Simulation summary

r²SCAN+U predicts that Ba2Cu(BO3)2 (C2/m) has a field gradient Vzz (Ba) of 11.1 ×10²¹ V/m², a field gradient's asymmetry (Ba) of 0.12, a quadrupole coupling size (Ba) of 63.3 MHz, a highest NQR line (Ba) of 31.7 MHz, a field gradient Vzz (Cu) of -6.05 ×10²¹ V/m² and a field gradient's asymmetry (Cu) of 0.16.

r²SCAN+U predicts that Gd2W2O7 (I41/a) has a field gradient Vzz (Gd) of -20.9 ×10²¹ V/m², a field gradient's asymmetry (Gd) of 0.70, a quadrupole coupling size (Gd) of 640 MHz, a highest NQR line (Gd) of 345 MHz, a field gradient Vzz (W) of 23.9 ×10²¹ V/m² and a field gradient's asymmetry (W) of 0.61.

r²SCAN+rVV10 predicts that Bi2Sn3In4 (#12) has a field gradient Vzz (Bi) of -10.9 ×10²¹ V/m², a field gradient's asymmetry (Bi) of 0.08, a quadrupole coupling size (Bi) of 111 MHz and a highest NQR line (Bi) of 18.5 MHz.

r²SCAN gives AlNi12Sb3 (#123) a field gradient Vzz (Al) of -0.06 ×10²¹ V/m², a field gradient's asymmetry (Al) of 0.00, a quadrupole coupling size (Al) of 0.221 MHz and a highest NQR line (Al) of 0.066 MHz.

r²SCAN gives YRuZn (Imma) a field gradient Vzz (Y) of -2.43 ×10²¹ V/m², a field gradient's asymmetry (Y) of 0.30, a field gradient Vzz (Ru) of -5.17 ×10²¹ V/m², a field gradient's asymmetry (Ru) of 0.23, a quadrupole coupling size (Ru) of 57.5 MHz and a highest NQR line (Ru) of 17.1 MHz.

r²SCAN gives Cu2Rh5SiB2 (#127) a field gradient Vzz (B) of 0.25 ×10²¹ V/m², a field gradient's asymmetry (B) of 0.81, a quadrupole coupling size (B) of 0.247 MHz and a highest NQR line (B) of 0.136 MHz.

r²SCAN predicts that CaLaY14 (Amm2) has a field gradient Vzz (Ca) of 1.05 ×10²¹ V/m², a field gradient's asymmetry (Ca) of 0.28, a quadrupole coupling size (Ca) of 1.04 MHz, a highest NQR line (Ca) of 0.220 MHz, a field gradient Vzz (La) of 0.48 ×10²¹ V/m² and a field gradient's asymmetry (La) of 0.39.

r²SCAN+rVV10 gives C24H24FeN6O2S2 (#2) a field gradient Vzz (S) of 20.5 ×10²¹ V/m², a field gradient's asymmetry (S) of 0.00, a quadrupole coupling size (S) of 34.3 MHz and a highest NQR line (S) of 17.2 MHz.

r²SCAN predicts that Zn23Zr6B (#225) has a field gradient Vzz (Zr) of -0.84 ×10²¹ V/m², a field gradient's asymmetry (Zr) of 0.00, a quadrupole coupling size (Zr) of 3.59 MHz, a highest NQR line (Zr) of 1.08 MHz and a field gradient Vzz (B) of 0.00 ×10²¹ V/m².

r²SCAN gives Ga2Fe2ScC (#123) a field gradient Vzz (Ga) of -2.15 ×10²¹ V/m², a field gradient's asymmetry (Ga) of 0.03, a quadrupole coupling size (Ga) of 8.89 MHz, a highest NQR line (Ga) of 4.44 MHz, a field gradient Vzz (C) of 2.91 ×10²¹ V/m² and a field gradient's asymmetry (C) of 0.01.

r²SCAN+rVV10 gives AuHgRb2I6 (#12) a field gradient Vzz (Rb) of -1.08 ×10²¹ V/m², a field gradient's asymmetry (Rb) of 0.25, a quadrupole coupling size (Rb) of 3.48 MHz and a highest NQR line (Rb) of 1.76 MHz.

r²SCAN+rVV10 predicts that Y8CAs3Te3 (R-3m) has a field gradient Vzz (Te) of 4.18 ×10²¹ V/m² and a field gradient's asymmetry (Te) of 0.44.